r2SCAN with semicore states gives an O atom (bonded to 1 In, 1 Ga and 1 Zn at 1.87 to 2.16 Å) in low-density amorphous InGaZnO4 (4.75 g/cm³) (melt-quench model no. 1, without defects) (remark: such values missed their lab check; a learned potential made the glass) a ¹⁷O C_Q of -4.37 MHz.